Calculated properties

compound; system; theory; remark; thermodynamic threshold (T = 0 K) [eV]
YBr⁺ + Br + 2e⁻ channel in electron ionization of gaseous YBr2; -; ωB97M-V//ωB97X-D3(BJ); not checked against measurements; 10.73
gas-phase ion-pair formation e⁻ + Nb(NMe2)2 → Nb(NMe2)⁺ + NMe2⁻ + e⁻; -; B2GP-PLYP-D3(BJ)//ωB97X-D3(BJ); not checked against measurements; 9.18
BF2(NH3)⁺ + F + 2e⁻ channel in electron ionization of gaseous BF3(NH3); -; r²SCAN-D4//ωB97X-D3(BJ); "not checked against measurements; a structure keeps a stray imaginary mode"; 12.69
gas-phase dissociative electron attachment e⁻ + SiCl3(dmae) → SiCl3 + dmae⁻; dmae: 2-dimethylaminoethoxo; B2GP-PLYP-D3(BJ)//ωB97X-D3(BJ); not checked against measurements; 3.33
the gas-phase ion-pair formation e⁻ + Ti(NCO)4 → Ti(NCO)3⁺ + NCO⁻ + e⁻; -; r²SCAN-D4//ωB97X-D3(BJ); not checked against measurements; 8.93
gas-phase electron-impact dissociative ionization Rh(CO)2(NO) + e⁻ → CO⁺ + Rh(CO)(NO) + 2e⁻; -; PBE0-D3(BJ)//ωB97X-D3(BJ); not checked against measurements; 15.21
the gas-phase dissociative ionization e⁻ + LuCl → Lu + Cl⁺ + 2 e⁻; -; r²SCAN-D4//ωB97X-D3(BJ); "not checked against measurements; includes a large, rough spin-orbit shift; an atom's spin-orbit lowering may be too small"; 18.51
gas-phase dissociative ionization e⁻ + SnH2Me2 → SnH2Me + CH3⁺ + 2 e⁻; -; PBE0-D3(BJ)//ωB97X-D3(BJ); not checked against measurements; 12.86
gas-phase reaction e + CH → C⁺ + H + 2e; -; r²SCAN-D4//ωB97X-D3(BJ); not checked against measurements; 15.00
formation of the GaF⁺/H⁻ ion pair in electron collisions with free GaHF molecules; -; PBE0-D3(BJ)//ωB97X-D3(BJ); not checked against measurements; 10.76
the gas-phase ion-pair formation e⁻ + GeCl2(NCMe) → GeCl2⁻ + MeCN⁺ + e⁻; NCMe: acetonitrile; CCSD(T)//ωB97X-D3(BJ); not checked against measurements; 11.16
gas-phase dissociative ionization e⁻ + Nb(NtBu)(OH) → Nb(NtBu) + OH⁺ + 2 e⁻; -; ωB97M-V//ωB97X-D3(BJ); "not checked against measurements; a ground state's spin is unsure"; 17.85
gas-phase DEA reaction WOCl4 + e⁻ → WCl4⁻ + O; -; r²SCAN-D4//ωB97X-D3(BJ); not checked against measurements; 4.40
gas-phase EI fragmentation pathway Ga(OAc)2 + e⁻ → [Ga(OAc)]⁺ + OAc + 2e⁻; -; B2GP-PLYP-D3(BJ)//ωB97X-D3(BJ); not checked against measurements; 11.24
the gas-phase dissociative ionization e⁻ + Y(SiH3)Cl2 → YCl2⁺ + SiH3 + 2 e⁻; -; ωB97M-V//ωB97X-D3(BJ); not checked against measurements; 9.07
gas-phase ion-pair formation e⁻ + CH2SiMe3 → CH3Si(CH)(CH3)2⁺ (rearranged) + H⁻ + e⁻; parent molecule: trimethylsilylmethyl radical; CCSD(T)//ωB97X-D3(BJ); not checked against measurements; 9.54
gas-phase dissociative electron attachment e⁻ + WO2(OH)(OtBu) → WO2(OH)⁻ + OtBu; -; PBE0-D3(BJ)//ωB97X-D3(BJ); not checked against measurements; 2.71
the gas-phase dissociative ionization e⁻ + SO2(OH) → SO2 + OH⁺ + 2 e⁻; -; B2GP-PLYP-D3(BJ)//ωB97X-D3(BJ); not checked against measurements; 14.01
gas-phase DEA reaction CrOF2 + e⁻ → CrF2⁻ + O; -; B2GP-PLYP-D3(BJ)//ωB97X-D3(BJ); "not checked against measurements; spin-contaminated"; 3.01
the gas-phase ion-pair formation e⁻ + SiHCl2Br → SiCl2Br⁺ + H⁻ + e⁻; -; PBE0-D3(BJ)//ωB97X-D3(BJ); not checked against measurements; 10.90
the gas-phase ion-pair formation e⁻ + SiF3(NCO) → SiF3⁺ + NCO⁻ + e⁻; -; r²SCAN-D4//ωB97X-D3(BJ); not checked against measurements; 11.17
the gas-phase dissociative electron attachment e⁻ + PtMe(cod) → PtMe⁻ + cod; cod: 1,5-cyclooctadiene; ωB97M-V//ωB97X-D3(BJ); not checked against measurements; 0.82
gas-phase dissociative ionization e⁻ + TiCp2Cl2 → TiCp2Cl⁺ + Cl + 2 e⁻; -; PBE0-D3(BJ)//ωB97X-D3(BJ); not checked against measurements; 9.84
gas-phase reaction e + IrOCl2 → IrOCl + Cl⁺ + 2e; -; ωB97M-V//ωB97X-D3(BJ); not checked against measurements; 15.97
the gas-phase dissociative electron attachment e⁻ + Ni(NH2) → Ni⁻ + NH2; -; PBE0-D3(BJ)//ωB97X-D3(BJ); "not checked against measurements; the double hybrid and the other functionals disagree"; 1.64
MoClBr⁺ + Br + 2e⁻ channel in electron ionization of gaseous MoClBr2; -; B2GP-PLYP-D3(BJ)//ωB97X-D3(BJ); not checked against measurements; 11.86
gas-phase dissociative ionization e⁻ + SiCl(OEt) → Si(OEt)⁺ + Cl + 2 e⁻; -; CCSD(T)//ωB97X-D3(BJ); not checked against measurements; 10.71
gas-phase DEA reaction CHF2Br + e⁻ → CF2Br⁻ + H; -; B2GP-PLYP-D3(BJ)//ωB97X-D3(BJ); not checked against measurements; 1.99
the gas-phase dissociative ionization e⁻ + CCl2BrI → CClBrI + Cl⁺ + 2 e⁻; -; B2GP-PLYP-D3(BJ)//ωB97X-D3(BJ); this method's mean absolute error is over its lab check's limit; 15.69
Br–H bond scission on electron attachment to gas-phase HBr giving Br⁻ and neutral H; -; PBE0-D3(BJ)//ωB97X-D3(BJ); not checked against measurements; 0.36
the gas-phase dissociative ionization e⁻ + NbOF2 → NbOF + F⁺ + 2 e⁻; -; B2GP-PLYP-D3(BJ)//ωB97X-D3(BJ); not checked against measurements; 23.76
the gas-phase dissociative ionization e⁻ + BiI3 → BiI2⁺ + I + 2 e⁻; -; r²SCAN-D4//ωB97X-D3(BJ); not checked against measurements; 9.62